{"compound": "Y3Sb", "space_group": "P4_2/n, No. 86", "method": "r2SCAN meta-GGA", "density [g/cm³]": 5.37, "energy above competing phases [meV/atom]": 8, "cohesive energy [eV/atom]": 4.45, "states at Fermi level [per eV per atom]": 0.75}
{"compound": "SnGaSr2N", "space_group": "P2_1/m, No. 11", "method": "r²SCAN+rVV10", "density [g/cm³]": 4.95, "energy above competing phases [meV/atom]": -14, "cohesive energy [eV/atom]": 3.84}
{"compound": "NaZr3N4", "space_group": "R-3m", "method": "r2SCAN meta-GGA", "density [g/cm³]": 5.76, "energy above competing phases [meV/atom]": 23, "cohesive energy [eV/atom]": 6.33, "states at Fermi level [per eV per atom]": 0.17}
{"compound": "Sn3CuSr2", "space_group": "Cm, No. 8", "method": "r2SCAN meta-GGA", "density [g/cm³]": 5.92, "cohesive energy [eV/atom]": 3.36, "states at Fermi level [per eV per atom]": 0.465}
{"compound": "Pt4Ba3Sb4", "space_group": "Immm, No. 71", "method": "r²SCAN+rVV10", "density [g/cm³]": 10.01, "energy above competing phases [meV/atom]": 190, "cohesive energy [eV/atom]": 4.65, "states at Fermi level [per eV per atom]": 0.39}
{"compound": "AlB2-type GdB2", "experiment": "density 7.96 g/cm³ (AlB2 type, calculated from lattice constants)", "method": "r2SCAN meta-GGA", "density [g/cm³]": 7.96, "energy above competing phases [meV/atom]": 64, "cohesive energy [eV/atom]": 5.99, "states at Fermi level [per eV per atom]": 0.42}
{"compound": "Ga3Mn2", "space_group": "P4/mmm, No. 123", "method": "r2SCAN meta-GGA", "density [g/cm³]": 7.01, "cohesive energy [eV/atom]": 3.18, "states at Fermi level [per eV per atom]": 0.439}
{"compound": "Be4Nb", "space_group": "I4/mmm, No. 139", "method": "r2SCAN meta-GGA", "density [g/cm³]": 4.31, "energy above competing phases [meV/atom]": 20, "cohesive energy [eV/atom]": 4.55, "states at Fermi level [per eV per atom]": 0.19}